First-principles data

According to AM05, Sr2CaSnTe4 (P2/m) has a hole mass (harmonic mean over directions) of 0.825 m_e.
At the GGA-PBEsol level, CsRbNa4Cu2S4 (Cmmm) shows a hole mass (harmonic mean over directions) of 1.605 m_e and a highest zone-centre vibration of the computed cell of 434.1 cm⁻¹.
According to r²SCAN+rVV10, ordered Ga₀.₅Al₀.₅Se₀.₅S₀.₅ (P3m1, no. 156) has a hole mass (harmonic mean over directions) of 0.503 m_e.
According to GGA-PBEsol, PbZn3TeSeS2 (Pm) has a hole mass (harmonic mean over directions) of 0.852 m_e, a shear modulus (Hill average) of 13.97 GPa, a Young's modulus (Hill average) of 38.26 GPa, a highest zone-centre vibration of the computed cell of 310.4 cm⁻¹, an energy of mixing from PbZn3TeSe3 and PbZn3TeS3 in the Pm structure of 13.41 meV/atom and a Poisson's ratio (Hill average) of 0.369.
According to GGA-PBEsol, CdZn4Te5 (R3m) has a hole mass (harmonic mean over directions) of 0.238 m_e, a shear modulus (Hill average) of 21.13 GPa, a Young's modulus (Hill average) of 55.22 GPa, an elastic constant C11 of 77.09 GPa and an elastic constant C12 of 35.14 GPa.
At the GGA-PBEsol level, K₂PbF₂Cl₂ (I4/mmm, no. 139) shows a hole mass (harmonic mean over directions) of 0.555 m_e, a shear modulus (Hill average) of 11.12 GPa, a Young's modulus (Hill average) of 29.18 GPa, an elastic constant C11 of 70.24 GPa and an elastic constant C12 of 13.48 GPa.
At the AM05 level, Si3Ge2Sn (Imm2) (remark: doubtful: the gap is so narrow that the bands may be inverted) shows a hole mass (harmonic mean over directions) of 0.123 m_e.
According to v2-sregTM, Al₂CS (P4̄m2, no. 115) has a hole mass (harmonic mean over directions) of 0.490 m_e.
At the SG4 level, Rb2I2BrCl3 (R3m) shows a hole mass (harmonic mean over directions) of 1.367 m_e, a shear modulus (Hill average) of 3.47 GPa, a Young's modulus (Hill average) of 9.13 GPa, a highest zone-centre vibration of the computed cell of 262.8 cm⁻¹, an energy of mixing from RbIBr2 and RbICl2 in the R-3m structure of 2.404 meV/atom and a Poisson's ratio (Hill average) of 0.315.
At the r²SCAN level, SrGaSb (P3m1, no. 156) shows a hole mass (harmonic mean over directions) of 0.261 m_e.
At the WC level, ordered Sc₀.₅In₀.₅N (P4̄m2, no. 115) shows a hole mass (harmonic mean over directions) of 1.111 m_e.
At the optB86b-vdW level, Rh₄SbAs₃Se₄ (R3, no. 146) shows a hole mass (harmonic mean over directions) of 0.341 m_e.
According to r²SCAN, ordered CdS₀.₂Se₀.₆Te₀.₂ (R3m, no. 160) has a hole mass (harmonic mean over directions) of 0.289 m_e.
According to r²SCAN, YAgPb₂S₄ (P2/m, no. 10) (remark: doubtful) has a hole mass (harmonic mean over directions) of 0.437 m_e.
At the TASK level, Mo3S3SeTe2 (Cm) shows a hole mass (harmonic mean over directions) of 0.933 m_e.
According to GGA-PBEsol, Ga₄AlBN₆ (R3, no. 146) has a hole mass (harmonic mean over directions) of 0.664 m_e, a shear modulus (Hill average) of 124.5 GPa, a Young's modulus (Hill average) of 311.7 GPa, an elastic constant C11 of 389.6 GPa and an elastic constant C12 of 138.5 GPa.
At the r²SCAN level, ordered Mg₀.₅Hg₀.₂₅Zn₀.₂₅Se (P3m1, no. 156) shows a hole mass (harmonic mean over directions) of 0.332 m_e.
According to LDA, Al₂Ge₂O₇ (C2/m, no. 12) (remark: doubtful) has a hole mass (harmonic mean over directions) of 1.767 m_e.
At the GGA-PBEsol level, Ag₂ZnSiTe₄ (I4̄, no. 82) shows a hole mass (harmonic mean over directions) of 0.158 m_e, a shear modulus (Hill average) of 18.06 GPa, a Young's modulus (Hill average) of 48.43 GPa, an elastic constant C11 of 67.90 GPa, an elastic constant C12 of 42.85 GPa and an elastic constant C13 of 43.47 GPa.
According to r²SCAN+D3(BJ), Sn₂HfS₃Se₃ (P3m1, no. 156) has a hole mass (harmonic mean over directions) of 0.347 m_e.
At the PBEsol+SOC level, HfSi4C5 (P3m1) shows a hole mass (harmonic mean over directions) of 0.705 m_e.
According to r²SCAN, Ag₂Ga₂GeO₆ (C2/m, no. 12) has a hole mass (harmonic mean over directions) of 1.855 m_e and a highest zone-centre vibration of the computed cell of 672.1 cm⁻¹.
According to r²SCAN, K₃Ag₂AuCl₆ (C2/m, no. 12) (remark: doubtful) has a hole mass (harmonic mean over directions) of 3.421 m_e.
According to r²SCAN, InGa4N5 (I-4) has a hole mass (harmonic mean over directions) of 0.327 m_e.